DFT results

[r2SCAN+D3(BJ)] In2GaAsP2 [Cc], (010) surface, 12.3 Å film: ionization potential = 5.37 eV
[HSE06@PBE] In4Se3S [Cm], sheet, 2 layers (remark: doubtful): ionization potential = 6.06 eV
[GGA-PBEsol] ZnSiCS, (11-20) thin film, film thickness ~8 Å, plane indexed on the ordered lattice, O replacing the outermost S atoms: ionization potential = 4.57 eV
[GGA-PBE] (11-20) Pb3S2Se surface [#164], 8.4 Å thick: ionization potential = 4.62 eV
[r2SCAN+D3(BJ)] (110) ordered Cs0.5K0.5F surface [#123], 11.4 Å thick: ionization potential = 5.54 eV
[GGA-PBE] (010) ordered CdSe0.4Te0.6 surface [#8], 9.1 Å thick: ionization potential = 5.46 eV
[GGA-PBEsol] (010) ordered Sn0.5Si0.5O2 surface [#65], 6.5 Å thick: ionization potential = 7.57 eV
[LDA] Cu2InScO4 [P-3m1], (11-20) surface, 4.9 Å film: ionization potential = 4.70 eV
[HSE06@PBE] (010) ordered Ge0.5Sn0.5O2 surface [#65], 10.0 Å thick: ionization potential = 8.55 eV
[GGA-PBE] (0001) GaInO3 surface [#148], 4.7 Å thick: ionization potential = 5.23 eV
[LDA] Zr2N2ClBr [#160], ultrathin sheet, 2-layer (remark: doubtful): ionization potential = 6.83 eV
[PBE+U] (001) tetragonal scheelite VBiO4 surface, 5.8 Å thick: ionization potential = 7.06 eV